Calculated properties

Crystal	System	Functional	Remark	Initial-state Zn 1s binding-energy shift (relative to its element's mean in the defect-free film) [eV]	Initial-state Zn 1s binding-energy shift (relative to the same atom without the defect) [eV]
a-InGaZnO4 (low density, 5.53 g/cc)	Zn atom (neighbours O at 1.92, 1.96 and 2.15 Å; H at 1.61 Å; nearest metal Zn at 2.83 Å; 1.61 Å from the defect) at interstitial H (charge -1; as H on metal; nearest metals Zn at 1.6 Å, Zn at 1.7 Å, Zn at 2.9 Å, Zn at 3.1 Å and In at 3.3 Å)	r2SCAN	not checked against measurements; a learned potential made the glass; usually not the lowest form at this charge; without the cell's charged background, about 0.2 eV higher per unit of positive charge; with the core hole its sign may differ	0.02	-0.25